DFT results

| compound | symmetry | case | functional | result |
|---|---|---|---|---|
| Rb3SbF6 | R3 | -2% biaxial strain in the (0001) plane | HSE | lattice constant a 6.730 Å; lattice constant c 16.13 Å; density 3.875 g/cm³; mean distance to the nearest neighbour 2.340 Å; shortest distance from F to its first shell of neighbours 2.065 Å; longest distance from F to its first shell of neighbours 2.301 Å |
| MnFe5PtCo | Amm2 | - | MACE-MPA-0 (machine-learned potential) | shear modulus (Hill average) 68.15 GPa; Young's modulus (Hill average) 181.3 GPa; Poisson's ratio (Hill average) 0.331; longitudinal speed of sound in a polycrystal 5.257 km/s; transverse speed of sound in a polycrystal 2.645 km/s; elastic Debye temperature 380.2 K |